Calculated properties

(101)-oriented alpha-cristobalite SiO2 with a silanol number of 4.9 OH/nm2 (all single silanols), reaction O-SiH2(NEt2)* + N2H4 → O-SiH2(NHNH2)* + HNEt2 (co-reactant's ligand exchange; following O-H* + SiH2(NEt2)2 → O-SiH2(NEt2)* + HNEt2; the grafted Si is bonded to one O of the surface), 1.63 nm² cell
functional: HSE06-D3(BJ)//r²SCAN+rVV10
remark: r2SCAN+rVV10 missed its lab check on barriers; a higher saddle may lie on the way
reaction barrier with respect to the adsorbed initial state: 0.83 eV
energy of the transition state with respect to the infinitely separated reactants: -0.05 eV
effective barrier with desorption included (largest climb from any state to a later one along the reaction path): 0.99 eV

hydroxylated β-Ga2O3(010) with 5.8 terminal and 5.8 bridging OH/nm², reaction O-H* + Ga(NEt2)3 → O-Ga(NEt2)2* + HNEt2 (first ligand exchange), 1.37 nm² cell
functional: r²SCAN+rVV10
remark: this method missed its lab check on barriers
energy barrier measured from the adsorbed state: 0.12 eV
TS energy vs. separated reactants: -1.72 eV
backward barrier from the adsorbed products: 0.02 eV

Si(100)-(2×1), with one H on each dimer atom, etch step (*Si)2(*SiH)Si• + PF5(g) → (*Si)2(*SiH)SiF + PF4(g) (the dangling bond taking F from PF5), 1.18 nm² cell
functional: HSE06-D3(BJ)//r²SCAN+rVV10
remark: this method missed its lab check on barriers; other bonds change too; semilocal DFT tends to lower or remove radicals' barriers
activation energy Ea with respect to the adsorbed reactant state: 0.51 eV
ETS (relative to separated reactants): 0.26 eV
backward barrier from the surface-bound products: 0.78 eV
effective barrier (largest energy rise from an earlier to a later state along the pathway, including desorption): 0.51 eV

amorphous Si3N4 substrate covered with NH2 at 4.3 per nm² and NH at 4.3 per nm², etch step (*N)2SiF2 + HF(g) → (*N)SiF3 + *NH (HF breaking the Si-N back bond, with a neighbouring group of the surface as the proton's relay; once the site has reacted with 1 HF), at the Si that starts bonded to F at 1.59, F at 1.61, N at 1.73 and N at 1.75 Å, whose 1.73 Å bond breaks, 1.16 nm² cell
functional: r²SCAN+rVV10
remark: this method missed its lab check on barriers; a proton is already shared or passed in the adsorbed state; its edge-sharing tetrahedra may be unusually reactive; one patch of a glass that a learned potential made; one site of one small amorphous model; the surface is metastable, as it has a lower form
activation energy Ea with respect to the adsorbed reactant state: 1.92 eV

otherwise H-covered Ge(001)-2×1, reaction Ga(C2H5)2* → GaH(C2H5)* + C2H4(g) (β-hydride elimination; the group's β H atom goes to the Ga atom that bore the alkyl) at the two atoms of one dimer (Ge-Ga(C2H5)2 and Ge-H), 2.56 nm² cell
functional: RPBE//r²SCAN+rVV10
remark: not checked against measurements
activation energy: 1.41 eV
backward barrier from the adsorbed products: 0.44 eV
overall reaction barrier, maximum energy rise from any state to a subsequent state, including product desorption: 1.41 eV

hydroxylated α-Al2O3(0001), with 15.3 bridging OH per nm², reaction (O)2Al(OiPr)* + H2O → (O)2Al(OH)* + iPrOH (co-reactant's ligand exchange; following O-H* + AlMe2(OiPr) → O-AlMe(OiPr)* + CH4 and then O-H* + O-AlMe(OiPr)* → (O)2Al(OiPr)* + CH4; the grafted Al is bonded to two O and one OH of the surface), 1.37 nm² cell
functional: HSE06-D3(BJ)//r²SCAN+rVV10
remark: r2SCAN+rVV10 missed its lab check on barriers
energy barrier measured from the adsorbed state: 0.87 eV
TS energy vs. separated reactants: 0.14 eV
backward barrier from the adsorbed products: 0.08 eV
overall reaction barrier, maximum energy rise from any state to a subsequent state, including product desorption: 0.93 eV

m-HfO2(-111) surface with mixed hydroxylation, 2.3 bridging and 2.3 terminal OH per nm², reaction O-ZnEt* + H2O → O-Zn(OH)* + C2H6 (co-reactant's ligand exchange; following O-H* + ZnEt2 → O-ZnEt* + C2H6; the grafted Zn is bonded to one O and one OH of the surface), 1.31 nm² cell
functional: ωB97M-V//r²SCAN+rVV10
remark: r2SCAN+rVV10 missed its lab check on barriers; a higher saddle may lie on the way
energy barrier measured from the adsorbed state: 1.18 eV
TS energy vs. separated reactants: -0.16 eV
backward barrier from the adsorbed products: 1.39 eV

amorphous SiOCN with 11% H (modelled as Si40O40N18C10H14), reaction Si-N + HBr → Si-Br + H-N of one molecule with one Si-N bond, at the bond with the lowest transition state found
functional: rev-vdW-DF2 on r²SCAN+rVV10 geometries
remark: barely checked against measurements; the glass is a bond-switching model; probably about 0.2 eV too low, to judge by coupled cluster on molecules; the attacked bond doesn't fully break
reaction barrier measured from the molecule's most stable state beside the bond: 0.57 eV

otherwise clean GaAs(110) surface, reaction H* + H* → H2(g) (recombinative desorption) at two bonded surface atoms (Ga-H and P-H), 1.35 nm² cell
functional: r²SCAN+rVV10
remark: this method missed its lab check on barriers; a higher saddle may lie on the way
activation energy: 1.70 eV
backward barrier from the adsorbed products: 1.28 eV

(01-12) surface of InF3, ligand transfer F* + AlCl(CH3)2 → CH3* + AlFCl(CH3), which hands CH3 to a top In atom (originally bonded to 6 F; already with 1 CH3 in place of as many F), 1.17 nm² cell
functional: rev-vdW-DF2//r²SCAN+rVV10
remark: r2SCAN+rVV10 missed its lab check on barriers; a higher saddle may lie on the way; a lower path may exist; the barrier may be largely the molecule's release from another site
energy barrier from the adsorbed state: 2.53 eV
ETS relative to the separated reactants: 0.39 eV

bare GaAs(110) surface, reaction AlMe3 → AlMe2* + Me* (dissociative adsorption), 1.35 nm² cell
functional: HSE06-D3(BJ)//r²SCAN+rVV10
remark: r2SCAN+rVV10 missed its lab check on barriers
energy barrier measured from the adsorbed state: 0.26 eV
TS energy vs. separated reactants: -1.17 eV
energy barrier of the reverse step: 0.39 eV

unpassivated Co(0001) surface, reaction Ni(CO)4 → Ni(CO)3* + CO* (dissociative adsorption), 0.84 nm² cell
functional: RPBE//r²SCAN+rVV10
remark: r2SCAN+rVV10 missed its lab check on barriers
energy barrier measured from the adsorbed state: 0.02 eV
TS energy vs. separated reactants: -1.20 eV
energy barrier of the reverse step: 0.39 eV

bare rutile SnO2(110), ligand transfer O* + CF4 → O-CF3* + F*, which hands F to a top Sn atom (originally bonded to 5 O), 1.29 nm² cell
functional: rev-vdW-DF2//r²SCAN+rVV10
remark: not checked against measurements; sensitive to the slab's thickness
energy barrier from the adsorbed state: 1.79 eV
ETS relative to the separated reactants: 1.51 eV
Eb,rev: 3.17 eV
overall activation energy, taken as the largest climb from any state to a later one: 1.79 eV

adsorbate-free monoclinic ZrO2(001), etch step *ZrCl + HCl(g) → *ZrCl-Cl + H (on 1 O), where Cl is shared with Zr (HCl splitting its H-Cl bond; once the site has reacted with 1 HCl), 1.07 nm² cell
functional: r²SCAN+rVV10
remark: not checked against measurements; no saddle was found; the surface is metastable, as it has a lower form
activation energy relative to the start of the reaction path: 0.00 eV

clean GaN (10-10), reaction Ga(CH3)3(g) → Ga(CH3)2* + CH3* (dissociative adsorption; Ga(CH3)2 goes to the N atom and CH3 to the Ga atom) at two top atoms that face each other across a trough (bare Ga and bare N), 1.32 nm² cell
functional: RPBE//r²SCAN+rVV10
remark: r2SCAN+rVV10 missed its lab check on barriers
energy barrier measured from the adsorbed state: 0.01 eV
TS energy vs. separated reactants: -0.14 eV
energy barrier of the reverse step: 0.52 eV

4H-SiC(11-20):H surface, reaction SiH4(g) + H* → SiH3* + H2(g) (exchange with a surface group; the molecule's Si atom gives one of its own H atoms to the leaving group, and takes the surface's) at a surface Si atom, 1.07 nm² cell
functional: rev-vdW-DF2//r²SCAN+rVV10
remark: not checked against measurements; the saddle covers only part of the step
reaction barrier with respect to the adsorbed initial state: 2.23 eV
energy of the transition state with respect to the infinitely separated reactants: 2.03 eV
backward activation energy from the adsorbed product complex: 1.94 eV
effective barrier with desorption included (largest climb from any state to a later one along the reaction path): 2.23 eV

clean Si0.5Ge0.5(100) p(2×2) with asymmetric dimers, etch step (*Ge)(*GeCl)(*Si)SiCl → (*Ge)(*Si)SiCl2 + *Ge (Cl moving from its neighbour; once the site has reacted with 1 Cl2), 1.22 nm² cell
functional: RPBE//r²SCAN+rVV10
remark: r2SCAN+rVV10 missed its lab check on barriers; one random arrangement of the alloy
activation energy: 1.29 eV
Ea (reverse): 0.08 eV